Calculations on ordered Sr0.5Ca0.5S (R-3m) with DFT-PBE yield a density of 3.12 g/cm³ and a cohesive energy of 4.57 eV/atom.

Calculations on double perovskite Sr2NiTeO6 (C2/m) with DFT-r2SCAN yield a density of 6.15 g/cm³, an energy above competing phases of -35 meV/atom and a cohesive energy of 4.89 eV/atom. As measured, it has a density of 6.15 g/cm³ (monoclinic distorted perovskite, X-ray density, X-ray diffraction).

Calculations on Mn3Si (P63/mmc) with DFT-r2SCAN yield a density of 6.36 g/cm³, a cohesive energy of 3.80 eV/atom and a states at Fermi level of 0.50 per eV per atom. In experiments on Mn3Si (high temperature form), the density is 6.6 g/cm³ (pycnometry).

With DFT-PBE, we obtain for NaMoO2 (R-3m) a density of 5.93 g/cm³, an energy above competing phases of 191 meV/atom, a cohesive energy of 5.04 eV/atom and a states at Fermi level of 0.28 per eV per atom.

Calculations on KIn3Br4 (R3m) with r2SCAN+rVV10 yield a density of 4.48 g/cm³ and a cohesive energy of 2.87 eV/atom.

Calculations on Hf4Ta2O13 (Ima2) with DFT-r2SCAN yield a density of 10.66 g/cm³, an energy above competing phases of 38 meV/atom and a cohesive energy of 7.62 eV/atom.

With r2SCAN+rVV10, we obtain for RhSeCl (P63mc) a density of 5.85 g/cm³, an energy above competing phases of -56 meV/atom and a cohesive energy of 4.04 eV/atom.

With DFT-r2SCAN, we obtain for CaCO3 (P-1) a density of 2.77 g/cm³, an energy above competing phases of 7 meV/atom and a cohesive energy of 6.07 eV/atom. In the lab, CaCO3 (R-3c) shows a cohesive energy of 2849.3 kJ/mol (298 K, standard enthalpy of atomisation). In the lab, CaCO3 (phase not stated) shows a density of 2700 kg/m³ (biological mineral).

Calculations on ScV2Ga4 (I4/mmm) with DFT-r2SCAN yield a density of 6.60 g/cm³ and a states at Fermi level of 0.43 per eV per atom.

Calculations on BaPbTiO4 (P21) with DFT-r2SCAN yield a density of 5.94 g/cm³, an energy above competing phases of 103 meV/atom and a cohesive energy of 5.67 eV/atom.

Calculations on Sc2OTe2 (I4/mmm) with r2SCAN+rVV10 yield a density of 4.74 g/cm³, an energy above competing phases of 200 meV/atom, a cohesive energy of 5.32 eV/atom and a states at Fermi level of 0.06 per eV per atom.

Calculations on YCo2B2 (I4/mmm) with DFT-r2SCAN yield a density of 6.45 g/cm³, a cohesive energy of 5.72 eV/atom and a states at Fermi level of 0.30 per eV per atom.

Calculations on ZrP2O7 (Pnnm) with DFT-r2SCAN yield a density of 2.81 g/cm³ and a cohesive energy of 6.07 eV/atom. As measured, ZrP2O7 (cubic, Pa-3) has a density of 3.135 g/cm³.

With DFT-PBE, we obtain for NaB12 (Fm-3m) a density of 2.42 g/cm³, an energy above competing phases of 157 meV/atom, a cohesive energy of 5.75 eV/atom and a states at Fermi level of 0.38 per eV per atom.

With DFT-r2SCAN, we obtain for LiLuGeO4 (I-4) a density of 6.81 g/cm³, an energy above competing phases of 145 meV/atom and a cohesive energy of 5.59 eV/atom.

With DFT-r2SCAN, we obtain for NH5VSe2O7 (P21/m) a density of 3.41 g/cm³, an energy above competing phases of 65 meV/atom and a cohesive energy of 3.99 eV/atom.

With r2SCAN+U, we obtain for NiMnO(AsO4) (C2/c) a density of 4.82 g/cm³ and an energy above competing phases of 19 meV/atom.

With DFT-r2SCAN, we obtain for RbBaI3 (Pnma) a density of 4.27 g/cm³, an energy above competing phases of 14 meV/atom and a cohesive energy of 3.26 eV/atom.

Calculations on MgPt4Cd2Zn (P4/mmm) with DFT-r2SCAN yield a density of 14.35 g/cm³, an energy above competing phases of -3 meV/atom, a cohesive energy of 4.10 eV/atom and a states at Fermi level of 0.24 per eV per atom.

With r2SCAN+U, we obtain for Fe2O3 (Cmc21) a density of 3.33 g/cm³ and an energy above competing phases of 144 meV/atom. Experimentally, Fe2O3 (hematite, R-3c) has a density of 5.26 g/cm³ (specific gravity).

Calculations on GdNiSi (Pnma) with DFT-PBE yield a density of 7.73 g/cm³, an energy above competing phases of 10 meV/atom, a cohesive energy of 5.11 eV/atom and a states at Fermi level of 0.73 per eV per atom.

With DFT-r2SCAN, we obtain for Bi2Cu7S7 (P3m1) a density of 6.07 g/cm³, an energy above competing phases of 51 meV/atom, a cohesive energy of 3.54 eV/atom and a states at Fermi level of 0.27 per eV per atom.

Calculations on CsNO2 (Amm2) with r2SCAN+rVV10 yield a density of 3.79 g/cm³ and a cohesive energy of 3.86 eV/atom. Experimentally, CsNO2 (cubic, Pm-3m) has a density of 3.5 g/cm³.

With r2SCAN+U, we obtain for VSiO(PO4)2 (P4/ncc) a density of 3.04 g/cm³ and an energy above competing phases of 6 meV/atom.